Simulation summary

| Formula | Space group | System | Theory | Remark | Result |
|---|---|---|---|---|---|
| Ba2ScAgSi2 | P-4m2 | - | r²SCAN+rVV10 | - | density 4.91 g/cm³; decomposition energy ΔE$_{d}$ (compound minus competing phases) 46 meV/atom; cohesion energy 4.11 eV atom⁻¹; Fermi-level density of states 0.09 per eV per atom |
| PdIn2 | Fm-3m | (111) surface | PET-MAD, on a structure that it relaxed and DFT didn't | - | H adsorption energy from a machine-learned potential (structure relaxed with the same potential) -0.01 eV; E$_{ads}$(CO) from MLIP relaxation -0.64 eV; ΔE$_{ads}$(H) − ΔE$_{ads}$(CO) (MLIP energies, MLIP-relaxed geometry) 0.63 eV |
| NiSnGe | R-3m | - | DFT-r2SCAN | - | net magnetization 0.00 μB/atom |
| ErTl$_{3}$Br$_{6}$ | C2, monoclinic | - | r²SCAN+rVV10 | 4f moments left out | net magnetization 0.00 μB/atom |